Calculated properties

Crystal; Space group; System; Method; Result
TlNbOBr4; C2; 2D slab, 2 ML; rVV10; hole effective mass (harmonic mean over directions) 0.542 m₀
CsLaPbF6; P3; neutral H interstitial, 27-atom cell; GAM; "total spin moment per cell 1 μ_B; maximum atom-resolved spin moment 0.191 μ_B"
HfTiN; P3m1; -; GGA-PBEsol; lowest Γ-point phonon frequency excluding acoustic modes (imaginary reported as negative) 163.9 1/cm
K4Cu2AsSb; Amm2; neutral As-on-Cu antisite, 32-atom cell, from the pure elements; PET-OMat-S (machine-learned potential); defect formation enthalpy ΔH_f 0.3 eV